Simulation summary

At the r2SCAN level, intermetallic SrMg₁₁Ni (space group C2/m, no. 12) shows a field gradient Vzz (Sr) of 1.35 ×10²¹ V/m², a field gradient's asymmetry (Sr) of 0.52, a quadrupole coupling size (Sr) of 9.92 MHz, a highest NQR line (Sr) of 1.62 MHz, a field gradient Vzz (Ni) of -0.96 ×10²¹ V/m² and a field gradient's asymmetry (Ni) of 0.30.
According to r2SCAN, the barium rhodium germanide Ba₃Rh₄Ge₁₆ (space group I4/mmm, no. 139) has a field gradient Vzz (Rh) of 2.87 ×10²¹ V/m² and a field gradient's asymmetry (Rh) of 0.18.
According to r2SCAN, intermetallic ScHfRh₂ (space group P4/mmm, no. 123) has a field gradient Vzz (Sc) of -0.43 ×10²¹ V/m², a field gradient's asymmetry (Sc) of 0.00, a quadrupole coupling size (Sc) of 2.28 MHz, a highest NQR line (Sc) of 0.488 MHz, a field gradient Vzz (Rh) of 0.17 ×10²¹ V/m² and a field gradient's asymmetry (Rh) of 0.00.
According to r2SCAN, the sodium thallium beryllium fluoride NaTlBe₂F₆ (space group C2/c, no. 15) has a field gradient Vzz (Be) of -0.43 ×10²¹ V/m², a field gradient's asymmetry (Be) of 0.42, a quadrupole coupling size (Be) of 0.549 MHz and a highest NQR line (Be) of 0.283 MHz.
According to r2SCAN, intermetallic ScNi₈ (space group I4/mmm, no. 139) has a field gradient Vzz (Sc) of -0.56 ×10²¹ V/m², a field gradient's asymmetry (Sc) of 0.00, a quadrupole coupling size (Sc) of 2.98 MHz and a highest NQR line (Sc) of 0.639 MHz.
According to r2SCAN, Nb5Rh6Ga (space group Immm) has a field gradient Vzz (Ga) of -2.73 ×10²¹ V/m², a field gradient's asymmetry (Ga) of 0.27, a quadrupole coupling size (Ga) of 11.3 MHz and a highest NQR line (Ga) of 5.71 MHz.
According to r2SCAN, CoGeOSe (space group Pca21) has a field gradient Vzz (Se) of 8.45 ×10²¹ V/m² and a field gradient's asymmetry (Se) of 0.65.
According to r2SCAN, the sodium cadmium osmium oxide Na₂CdOsO₆ (space group P2₁/c, no. 14) has a field gradient Vzz (Na) of -0.70 ×10²¹ V/m², a field gradient's asymmetry (Na) of 0.46, a quadrupole coupling size (Na) of 1.75 MHz, a highest NQR line (Na) of 0.906 MHz, a field gradient Vzz (Cd) of 2.29 ×10²¹ V/m² and a field gradient's asymmetry (Cd) of 0.92.